DFT results

DFT (r2SCAN) predicts that a neutral In monovacancy (V_{In}) (site 1 of 2) in In3GaTe4 (Cmmm) (32-atom cell, chemical potentials of the pure elements) has a ΔE_f of 0.29 eV.
hybrid DFT (HSE06) gives BaCa3Mg4Bi8 (I4mm) (remark: doubtful: it includes the strain energy of another functional's geometry) an enthalpy of mixing ΔH_mix from the P4/nmm end members BaMgBi2 and CaMgBi2 of -0.491 meV/atom.
r2SCAN+rVV10 predicts that a neutral Fe-on-Al antisite defect (Fe_{Al}) in Ru2FeAl (P4/mmm) (32-site supercell) has a N(E) within ~0.4 eV of E_F of 0.610 states/eV per atom, a spin polarization near the Fermi level of 27.17 %, a M_tot per cell of 29.93 μ_B and a maximum local spin moment of 3.229 μ_B.
optPBE-vdW gives TaNbAs2 (Pc) a mean atomic volume of 17.9 Å3/atom.
DFT (r2SCAN) predicts that the (10-10) surface plane of ScAuIn (P63/mmc) (slab thickness = 4.1 Å) has a γ_surf of 1.30 J/m^2.
DFT (PBEsol) predicts that a neutral H interstitial in WCr7 (R-3m) (32-atom cell, Cr-rich) (remark: doubtful: the cells may be in different spin or electronic states, so their differences needn't come from the stated change) has a ΔE_f of 0.31 eV.
PET-OMat-S (machine-learned potential) predicts that the (10-10) surface plane of Co7Ni2 (P-31m) (slab thickness = 11.0 Å) has a γ_surf of 2.46 J/m^2.
DFT (r2SCAN) predicts that a neutral Xe interstitial (Xe_{i}) in LiRuF6 (P312) (24-atom cell, chemical potentials of the pure elements) has a ΔE_f of 5.39 eV.
PET-MAD-S 1.6 (machine-learned potential) predicts that Sc5C (C2/m) has a mean atomic volume of 21.4 Å3/atom.
DFT (r2SCAN) gives MgTi2Ir2Co2Al (P-4m2) a N(E) within ~0.4 eV of E_F of 0.312 states/eV per atom, a spin polarization near the Fermi level of 63.28 % and a maximum local spin moment of 1.115 μ_B.
AM05 gives the (110) surface plane of Sc2RuCo (Fm-3m) (slab thickness = 11.0 Å) a N(E) within ~0.2 eV of E_F of 0.899 states/eV per atom.
MS0 predicts that Y2O2BrI (P4mm) (remark: doubtful: it includes the strain energy of another functional's geometry) has a formation energy from the elements of -3.09 eV atom⁻¹.
DFT (r2SCAN) predicts that Sc2Zn2Al (P4/mbm) has a mean atomic volume of 18.4 Å3/atom.
rVV10+SOC gives the (001) surface of K2TlCl3 (Immm) (13.3 Å film) an ionization potential (IP) of 5.05 eV.
SevenNet-l3i5 (machine-learned potential) predicts that the neutral Cu self-interstitial (Cu_{i}) in NaMgCuF6 (P312) (27-atom cell, chemical potentials of the pure elements) has a ΔE_f of -2.20 eV.
PBEsol+D3(BJ) gives the (010) surface plane of MgCdZnSe3 (Imm2) (slab thickness = 6.2 Å) an electron affinity χ of 3.88 eV.
DFT (PBEsol) gives the (100) surface plane of SrZnGa2Sn (Imm2) (slab thickness = 8.9 Å) an electron work function of 3.91 eV.
hybrid DFT (HSE06) predicts that a neutral Al monovacancy (V_{Al}) in half-Heusler LiAlSi (48-atom cell, chemical potentials of the pure elements) (remark: doubtful: it includes the strain energy of another functional's geometry) has a ΔE_f of 3.39 eV.
r2SCAN+rVV10 predicts that Cu replacing Sn (Cu_{Sn}) in CdI2-type stannic selenide (1 of 9 replaced) has a unit-cell edge length a of 3.794 Å, a unit-cell edge length c of 6.205 Å, a mean distance between the dopant and its 6 nearest neighbours of 2.547 Å and a ΔV/V (per-atom volumes) of -1.863 %.
hybrid DFT (HSE06) predicts that the (0001) surface of Mg3Zr4 (P63/m) (9.9 Å film) has a N(E) within ~0.2 eV of E_F of 0.782 states/eV per atom.
r2SCAN+rVV10 predicts that V substituting for Mo (14-fold site) in Mo4Co3 (P6/mmm) (6.25% V) has a N(E) within ~0.4 eV of E_F of 0.985 states/eV per atom.
PET-OMAD-S (machine-learned potential) gives the (10-10) surface of Sc4RuCu2Ga (R-3m) (3.9 Å film) a γ_surf of 1.53 J/m^2.
DFT (PBEsol) gives Cu substituting for Ru in TiTa3RuCo7 (R3m) (1 in 4) a unit-cell edge length a of 4.708 Å, a unit-cell edge length c of 23.26 Å, a mean distance between the dopant and its 6 nearest neighbours of 2.387 Å and a ΔV/V (per-atom volumes) of -0.521 %.
DFT (r2SCAN) gives W replacing Zr (W_{Zr}) in cubic barium zirconium oxide (Pm-3m) (1 of 8 replaced) a unit-cell edge length a of 4.188 Å, a mean distance between the dopant and its 6 nearest neighbours of 2.041 Å and a ΔV/V (per-atom volumes) of -1.241 %.